DFT results

DFT-r2SCAN predicts that Co5Ni (C2/m) (remark: metallic, and in good metals electrons carry most of the heat) has a B/G of 2.12, a compressional wave velocity of 6.11 km s⁻¹, a transverse acoustic velocity of 3.29 km s⁻¹, a Debye velocity of 3.67 km s⁻¹, a Debye temperature of 496 K and a theoretical minimum κL of 1.5 W/m-K.
r²SCAN+U gives orthorhombic CsAlVF6 (No. 74) a Curie temperature of 0.82 K, a mean-field ordering temperature of 2.3 K, a Weiss temperature θW of 2.3 K, a spin wave (SW) bandwidth WSW of 0.81 meV, a magnon stiffness of 0.55 meV Å² and an exchange stiffness A of 0.00 pJ/m.
DFT-r2SCAN predicts that tetragonal Ni2Pt3Ag (No. 123) has a shear modulus of elasticity of 72.7 GPa, a modulus of elasticity in tension of 195 GPa, a Poisson ratio of 0.34, a calculated density of 15.9 g/cm3, a K of 202 GPa and a universal anisotropy factor AU of 0.46.
DFT-r2SCAN predicts that tetragonal Ti2Ir2Au (No. 127) has a reflectance at 450 nm of 50 %, a reflectance at 550 nm of 56 %, a reflectance at 633 nm of 56 % and a reflectance at 650 nm of 55 %.